Calculated properties

Calculations on C7H7ClO4 in P-1, #2 (at a pressure of 2 GPa) with M06-SX yield a calculated lowest direct bandgap of 4.079 eV.